First-principles data

AgMg2InS4 (space group I-42m) by r²SCAN → bulk modulus 59 GPa
HfZrTiNi3PdAs4 (space group Pm) by r²SCAN → shear elastic modulus 70.0 GPa, Young's modulus E 181 GPa, Poisson ratio (ν) 0.29, density 8.54 g/cc, bulk modulus 144 GPa, universal anisotropy index (5G_V/GR + KV/KR − 6) 0.11
intermetallic CuAgAl (space group C2/m, monoclinic) by r²SCAN → average volume of copper atoms by Bader partitioning 15.5 Å^3, average volume of silver atoms by Bader partitioning 18.0 Å^3, average volume of aluminum atoms by Bader partitioning 9.9 Å^3
LaAgP4O12 (space group P21/c) by r²SCAN → electron DOS mass mde 0.64 m_0, effective DOS Nc (T = 300 K) 1.3e+19 per cm³, energy separation to the next conduction band 0.38 eV, m*_DOS,h 25 m_0, effective valence band density of states (300 K) 3.2e+21 per cm³, splitting of the top two valence bands 0.00 eV
Ba2V3F12 (barium vanadium fluoride) (space group P-1, triclinic) by r2SCAN+U → me* 34.00 m_0
RhGeSe (space group P2_1, monoclinic) by r²SCAN → bulk modulus 130 GPa
CsLiPm2S4 (space group Cmcm) by r2SCAN+rVV10 → splitting of the top two valence bands 0.00 eV
Ti4Cr2Zn3C3 (titanium chromium zinc carbide) (space group C2/c, monoclinic) by r²SCAN → E_f -0.45 eV per atom